Calculated properties

At the DFT-PBEsol level, a (11-20)-oriented film of HfSe (thickness ~9 Å, Te replacing the outermost Se atoms) shows a mean distance to the closest neighbouring atom of 2.698 angstrom, a z_max − z_min of the atomic positions of 8.100 angstrom and a minimum distance d_min from a substitution site to any atom in the rest of the slab of 2.855 angstrom.

At the DFT-PBEsol level, the (10-10) surface of CrFe2 [P-3m1] (3.4 Å thick) (remark: doubtful) shows a mean distance to the closest neighbouring atom of 2.283 angstrom, a height difference between the highest and lowest nuclei in the film of 2.098 angstrom and a shortest interatomic distance of 2.233 angstrom.

According to PBE+D3(BJ), a two-dimensional (2D) nanosheet of ordered GeAs0.5P0.5 [Cm] (1L) has a mean distance to the closest neighbouring atom of 2.387 angstrom, a z_max − z_min of the atomic positions of 5.042 angstrom, a cell length a of 3.701 angstrom and a lattice parameter b of 21.54 angstrom.

At the DFT-PBEsol level, a (001)-oriented film of WMo2Si6 (approximately 10 Å in thickness, {100}-oriented in the parent tetragonal frame, titanium in place of the outermost molybdenum) shows a mean distance to the closest neighbouring atom of 2.574 angstrom, a z_max − z_min of the atomic positions of 8.023 angstrom and a minimum distance d_min from a substitution site to any atom in the rest of the slab of 2.599 angstrom.

At the DFT-PBEsol level, the (10-10) surface of moncheite (PtTe2) (14.0 Å thick) shows a mean distance to the closest neighbouring atom of 2.649 angstrom, a height difference between the highest and lowest nuclei in the film of 12.54 angstrom and a shortest interatomic distance of 2.632 angstrom.

According to rev-vdW-DF2, a sheet of α-SnSe [Pnma] (1 layer) has a mean distance to the closest neighbouring atom of 2.722 angstrom, a z_max − z_min of the atomic positions of 2.804 angstrom, a cell length a of 4.271 angstrom and a lattice parameter b of 4.343 angstrom.

According to DFT-PBEsol, the (100) surface of Sr2HfTiO6 [I4/m] (11.2 Å thick) has a mean distance to the closest neighbouring atom of 2.041 angstrom, a height difference between the highest and lowest nuclei in the film of 10.39 angstrom and a shortest interatomic distance of 1.762 angstrom.

At the DFT-PBEsol level, the (11-20) surface of LiVOS [R3m] (8.9 Å thick) (remark: doubtful: the cells may differ in a second way, such as a distortion that only some of them made, so their differences needn't come from the stated change) shows a mean distance to the closest neighbouring atom of 1.969 angstrom, a height difference between the highest and lowest nuclei in the film of 9.203 angstrom and a shortest interatomic distance of 1.797 angstrom.

According to DFT-r2SCAN, the (101) surface of ThBiSe [P4/nmm] (11.6 Å thick) has a mean distance to the closest neighbouring atom of 3.043 angstrom, a height difference between the highest and lowest nuclei in the film of 10.69 angstrom and a shortest interatomic distance of 2.895 angstrom.

According to DFT-PBEsol, a (100)-oriented film of CoGe (thickness ~11 Å, Ni replacing the outermost Co atoms) has a mean distance to the closest neighbouring atom of 2.348 angstrom, a z_max − z_min of the atomic positions of 10.07 angstrom and a minimum distance d_min from a substitution site to any atom in the rest of the slab of 2.310 angstrom.

According to DFT-PBE, the (100) surface of ordered Hf0.5Ti0.5N [P4/nmm] (4.7 Å thick) has a mean distance to the closest neighbouring atom of 2.081 angstrom, a height difference between the highest and lowest nuclei in the film of 3.074 angstrom and a shortest interatomic distance of 1.981 angstrom.

At the DFT-PBEsol level, the (11-20) surface of Lu2Pt2BiSb [R3m] (9.2 Å thick) shows a mean distance to the closest neighbouring atom of 2.725 angstrom, a height difference between the highest and lowest nuclei in the film of 7.451 angstrom and a shortest interatomic distance of 2.624 angstrom.

According to DFT-PBEsol, the (11-20) surface of HfC [P63mc] (5.7 Å thick) has a mean distance to the closest neighbouring atom of 2.157 angstrom, a height difference between the highest and lowest nuclei in the film of 3.911 angstrom and a shortest interatomic distance of 2.141 angstrom.

According to DFT-PBE, the (010) surface of ordered GaAs0.6Sb0.4 [Cm] (8.4 Å thick) has a mean distance to the closest neighbouring atom of 2.522 angstrom, a height difference between the highest and lowest nuclei in the film of 7.084 angstrom and a shortest interatomic distance of 2.471 angstrom.

At the DFT-PBE level, a (110)-oriented film of V2CB (~8 Å thick ({100} of the parent cubic lattice), outermost V replaced by Nb) shows a mean distance to the closest neighbouring atom of 2.085 angstrom, a z_max − z_min of the atomic positions of 7.029 angstrom and a minimum distance d_min from a substitution site to any atom in the rest of the slab of 2.082 angstrom.

At the PBE+D3(BJ) level, a sheet of MoReS2Se2 [Cm] (1 layer) shows a mean distance to the closest neighbouring atom of 2.431 angstrom, a z_max − z_min of the atomic positions of 3.496 angstrom, a cell length a of 3.153 angstrom and a lattice parameter b of 5.581 angstrom.